Within r²SCAN+rVV10, tetragonal (P42/nmc) Hf0.5Zr0.5O2 with Ge on 6.25% of the cation sites (clamped to the polar phase's (111) plane at -3% biaxial strain, in its own lowest orientation, one quasi-random Hf15Zr15Ge2O64 cell) (remark: the tetragonal cell is distorted, and is tetragonal only on average) is found to have an average transverse effective charge Z*_T of Ge of 3.96 e, an average transverse effective charge Z*_T of Hf of 5.24 e, an average transverse effective charge Z*_T of Zr of 5.28 e and an average transverse effective charge Z*_T of O of -2.59 e. Within r²SCAN+rVV10, polar orthorhombic (Pca21) ZrO2 with Ge on 6.25% of the cation sites ((111) film at -2% biaxial strain, one quasi-random Zr30Ge2O64 cell) is found to have an average transverse effective charge Z*_T of Ge of 4.46 e, an average transverse effective charge Z*_T of Zr of 5.36 e and an average transverse effective charge Z*_T of O of -2.65 e.